Computed values

formula, case, theory, remark, result
amorphous InGaZnO4, "O atom (bonded to 1 In and 2 Ga; 3.10 Å from the defect) at an O vacancy (charge +2; the missing O was bonded to 2 In and 1 Ga; nearest metals Ga at 2.4 Å, In at 2.5 Å, In at 2.5 Å, Ga at 3.0 Å and Zn at 3.1 Å)", r2SCAN meta-GGA, such values missed their lab check; a learned potential made the glass, electric quadrupole coupling constant C_Q of the O-17 nucleus 4.54 MHz; asymmetry parameter of the nuclear quadrupole interaction 0.76
densified amorphous SiO2, "one HF molecule, at one cell's bottleneck, in a ring of 10 Si and 10 O atoms, centred 2.1 Å from the nearest atom of the undisturbed glass, closest contact H to O 1.61 Å", r²SCAN on r²SCAN+rVV10 geometries, not checked against measurements; the glass is a bond-switching model, "permeation activation energy EP (maximum along the most favorable pathway through the glass, measured from the free gas) 0.41 eV; ETS − E_min for diffusion (TS: highest point of the easiest path through the glass, min: lowest-energy site) 0.77 eV"